DFT (r2SCAN) run on Sb₂O₃ in #56, neutral vacant oxygen site, 4c site (0.25, 0.25, 0.52), under O-rich conditions finished: formation energy = 3.56 eV
r2SCAN+U run on Magnéli phase Ti₆O₁₁, neutral vacant titanium site, Wyckoff 2i, x = 0.18, y = 0.3, z = 0.07, titanium-rich growth (remark: Another defect let the crystal relax to a form that is 1 meV per atom lower, so the crystal is unstable at 0 K) finished: formation energy = 3.50 eV
DFT (r2SCAN) run on InNbTeO5(TeO3) in Pca21, neutral Nb vacancy, Nb-rich finished: formation energy = 14.14 eV
r2SCAN+rVV10 run on gamma-GaSe in #160, neutral vacant gallium site, under Ga-rich growth conditions, 3a site at x = 0, y = 0, z = 0.1 finished: formation energy = 2.58 eV
DFT (r2SCAN) run on melilite-type Sr₂MgSi₂O₇, neutral vacant silicon site, Si-rich conditions finished: formation energy = 12.65 eV
r2SCAN+U run on gamma-Ni₂SiO₄, neutral vacant oxygen site, O-rich conditions finished: formation energy = 5.82 eV
DFT (r2SCAN) run on LaCuOSe in #129, neutral vacant selenium site, Se-rich conditions finished: formation energy = 2.85 eV
DFT (r2SCAN) run on Sr₈Cu₃In₄N₅ in #71, neutral vacant nitrogen site, 8l site at (0, 0.15, 0.19), under N-rich conditions finished: formation energy = 2.39 eV
r2SCAN+rVV10 run on InGeSe₃ in #162, neutral vacant selenium site, Se-rich conditions finished: formation energy = 1.57 eV